HSE06 gives a (001) slab of Ta2Al intermetallic [I4_1/amd] (film 12.9 angstroms in thickness) an E_vac − E_F of 4.58 eV.
PBEsol predicts that a (110) slab of HfTiPdCu intermetallic [P4mm] (film 9.1 angstroms in thickness) has an E_vac − E_F of 4.34 eV.
N12 gives an inverse Heusler Mn2CoGa(110) slab [F-43m] (film 4.0 angstroms in thickness) an E_vac − E_F of 3.99 eV.
r2SCAN predicts that a (11-20) slab of SrLaCu2Sb2 (strontium lanthanum copper antimonide) [P-3m1] (film 8.8 angstroms in thickness) has an E_vac − E_F of 3.23 eV.
HSE06 gives a (001) slab of Ti2IrRh intermetallic [Cmcm] (film 8.5 angstroms in thickness) an E_vac − E_F of 4.50 eV.
vdW-DF-C09 predicts that a (110) slab of WCr4 intermetallic [I4/m] (film 4.6 angstroms in thickness) has an E_vac − E_F of 3.74 eV.
LDA gives a (110) film of Ni3InAl2 intermetallic (approximately 8 Å thick, indexed in the unit cell of the ordered structure) an E_vac − E_F of 4.85 eV.
PBEsol predicts that a (010) slab of Ag2NiGaF8 (silver nickel gallium fluoride) [Cmmm] (film 7.4 angstroms in thickness) (remark: doubtful) has an E_vac − E_F of 7.20 eV.
v2-sregTM predicts that a (100) slab of CaAu2GaGe (calcium gold gallium germanide) [P4/nmm] (film 8.6 angstroms in thickness) has an E_vac − E_F of 3.94 eV.
r2SCAN predicts that a (100) slab of InSn3 intermetallic [I4/mmm] (film 4.7 angstroms in thickness) has an E_vac − E_F of 4.41 eV.
PBEsol gives a (101) slab of CuGa2Te4 (copper gallium telluride) [I-42m] (film 5.2 angstroms in thickness) an E_vac − E_F of 5.21 eV.
r2SCAN gives a (010) slab of Mg2HfZr3N6 (magnesium hafnium zirconium nitride) [C2/m] (film 4.8 angstroms in thickness) an E_vac − E_F of 2.67 eV.
r2SCAN predicts that a (110) slab of Ta5Cu intermetallic [C2/m] (film 12.8 angstroms in thickness) has an E_vac − E_F of 3.84 eV.
r2SCAN gives a (10-10) slab of CaZnIn intermetallic [P-62m] (film 18.8 angstroms in thickness) an E_vac − E_F of 3.00 eV.
GAM predicts that a (10-10) slab of Y3PtPd2In3 intermetallic [P-62m] (film 6.6 angstroms in thickness) has an E_vac − E_F of 3.06 eV.
HSE06 predicts that a (11-20) slab of MnMoP2 (manganese molybdenum phosphide) [P6_3/mmc] (film 4.8 angstroms in thickness) (remark: doubtful) has an E_vac − E_F of 4.56 eV.
r2SCAN+D4+SOC gives a (001) slab of Bi5Se8 (bismuth selenide) [F-43m] (film 11.9 angstroms in thickness) an E_vac − E_F of 5.35 eV.
PBEsol gives a (100) film of YbAu2Si2 (ytterbium gold silicide) (thickness of about 11 Å, with substitution of the outermost Au by Pt) an E_vac − E_F of 4.27 eV.
PBEsol predicts that a (110) slab of Zr4TiN5 (zirconium titanium nitride) [I4/m] (film 5.0 angstroms in thickness) has an E_vac − E_F of 2.64 eV.
HSEsol predicts that a (110) slab of ZrRuIrAl intermetallic [F-43m] (film 8.8 angstroms in thickness) has an E_vac − E_F of 4.32 eV.
PBEsol gives a C2 Hf4 Se1 Sn1(11-20) slab [P-6m2] (film 5.0 angstroms in thickness) an E_vac − E_F of 3.64 eV.
PBEsol gives a (10-10) film of ScPd2Sn intermetallic (~12 Å thick, indexed on the ordered crystal's axes, outermost Pd replaced by Pt) an E_vac − E_F of 4.12 eV.
HSE06 gives a (010) slab of W2TiVO8 (tungsten titanium vanadium oxide) [Imm2] (film 10.1 angstroms in thickness) (remark: doubtful) an E_vac − E_F of 4.64 eV.
LDA predicts that a Ge1 Si1 Ti1(001) slab [P2/c] (film 8.4 angstroms in thickness) has an E_vac − E_F of 4.55 eV.